Calculated properties

With r²SCAN, we obtain for Cs3B6H12Se4Br (#186) a mean vibrational wavenumber of the Cs sublattice of 49 cm⁻¹, a mean vibrational wavenumber of the B sublattice of 595 cm⁻¹, a mean vibrational wavenumber of the H sublattice of 1351 cm⁻¹, a mean vibrational wavenumber of the Se sublattice of 167 cm⁻¹ and a mean vibrational wavenumber of the Br sublattice of 68 cm⁻¹.
With r2SCAN+U, we obtain for MgVO2 (Fd-3m) a mean vibrational wavenumber of the Mg sublattice of 342 cm⁻¹, a mean vibrational wavenumber of the V sublattice of 268 cm⁻¹ and a mean vibrational wavenumber of the O sublattice of 442 cm⁻¹.
Calculations on MgMn5O8 (#119) with r2SCAN+U yield a mean vibrational wavenumber of the Mg sublattice of 330 cm⁻¹, a mean vibrational wavenumber of the Mn sublattice of 263 cm⁻¹ and a mean vibrational wavenumber of the O sublattice of 441 cm⁻¹.
Calculations on GaGeAsS (#156) with r2SCAN+rVV10 yield a mean vibrational wavenumber of the Ga sublattice of 170 cm⁻¹, a mean vibrational wavenumber of the Ge sublattice of 198 cm⁻¹, a mean vibrational wavenumber of the As sublattice of 175 cm⁻¹ and a mean vibrational wavenumber of the S sublattice of 247 cm⁻¹.
With r²SCAN, we obtain for AgAsTeO6 (#163) a mean vibrational wavenumber of the Ag sublattice of 77 cm⁻¹, a mean vibrational wavenumber of the As sublattice of 303 cm⁻¹, a mean vibrational wavenumber of the Te sublattice of 249 cm⁻¹ and a mean vibrational wavenumber of the O sublattice of 482 cm⁻¹.
Calculations on tavorite lithium vanadium fluorophosphate with r2SCAN+U yield a mean vibrational wavenumber of the Li sublattice of 324 cm⁻¹, a mean vibrational wavenumber of the V sublattice of 313 cm⁻¹, a mean vibrational wavenumber of the P sublattice of 642 cm⁻¹, a mean vibrational wavenumber of the O sublattice of 515 cm⁻¹ and a mean vibrational wavenumber of the F sublattice of 325 cm⁻¹.
Calculations on GaSbO4 (I41md) with r²SCAN yield a mean vibrational wavenumber of the Ga sublattice of 233 cm⁻¹, a mean vibrational wavenumber of the Sb sublattice of 245 cm⁻¹ and a mean vibrational wavenumber of the O sublattice of 492 cm⁻¹.
With r²SCAN, we obtain for double perovskite Gd2MgIrO6 a mean vibrational wavenumber of the Gd sublattice of 124 cm⁻¹, a mean vibrational wavenumber of the Mg sublattice of 348 cm⁻¹, a mean vibrational wavenumber of the Ir sublattice of 191 cm⁻¹ and a mean vibrational wavenumber of the O sublattice of 421 cm⁻¹.
Calculations on chromium(III) tetraphosphate (Cr2P4O13) (#14) with r2SCAN+U yield a mean vibrational wavenumber of the Cr sublattice of 321 cm⁻¹, a mean vibrational wavenumber of the P sublattice of 649 cm⁻¹ and a mean vibrational wavenumber of the O sublattice of 542 cm⁻¹.
With r²SCAN, we obtain for Cs2Ni3S4 (#69) a mean vibrational wavenumber of the Cs sublattice of 62 cm⁻¹, a mean vibrational wavenumber of the Ni sublattice of 206 cm⁻¹ and a mean vibrational wavenumber of the S sublattice of 263 cm⁻¹.
With r²SCAN, we obtain for LiNbO3-type PbZnO3 (R3c) an average phonon frequency ⟨ω⟩ of 296 cm⁻¹, a Debye temperature from the mean phonon frequency of 569 K, a largest phonon band gap of 0 cm⁻¹, a zero-point energy of 55.1 meV atom⁻¹ and a specific heat at constant volume at 298 K of 0.320 J/g·K.
With r2SCAN+rVV10, we obtain for GaGeSb (#164) a mean vibrational wavenumber of the Ga sublattice of 169 cm⁻¹, a mean vibrational wavenumber of the Ge sublattice of 170 cm⁻¹ and a mean vibrational wavenumber of the Sb sublattice of 132 cm⁻¹.
With r2SCAN+U, we obtain for BaCoP2O7 (#2) a mean vibrational wavenumber of the Ba sublattice of 97 cm⁻¹, a mean vibrational wavenumber of the Co sublattice of 199 cm⁻¹, a mean vibrational wavenumber of the P sublattice of 638 cm⁻¹ and a mean vibrational wavenumber of the O sublattice of 510 cm⁻¹.
With r2SCAN+U, we obtain for Mn2V3O8 (#12) a mean vibrational wavenumber of the Mn sublattice of 178 cm⁻¹, a mean vibrational wavenumber of the V sublattice of 300 cm⁻¹ and a mean vibrational wavenumber of the O sublattice of 440 cm⁻¹.
With r2SCAN+rVV10, we obtain for 6R-lead iodide (#166) a mean vibrational wavenumber of the Pb sublattice of 58 cm⁻¹ and a mean vibrational wavenumber of the I sublattice of 68 cm⁻¹.
Calculations on Ba4GeP4 (#218) with r2SCAN+rVV10 yield a mean vibrational wavenumber of the Ba sublattice of 81 cm⁻¹, a mean vibrational wavenumber of the Ge sublattice of 186 cm⁻¹ and a mean vibrational wavenumber of the P sublattice of 205 cm⁻¹.